Calculated properties

compound; symmetry; system; method; E_vac − E_VBM [eV]
KHSe3(001) surface; P-1, No. 2; 12.6 Å thick layer; DFT (PBEsol); 4.82
CdZn2S3; Imm2; (100) surface, 3.9 Å film; rev-vdW-DF2; 6.19